Calculated properties

When ordered Zn<sub>0.5</sub>Cd<sub>0.5</sub>Se<sub>0.5</sub>Te<sub>0.5</sub> [P3m1, No. 156] is calculated with GGA-PBEsol (remark: doubtful), the static refractive index n(0) averaged over directions is 2.909.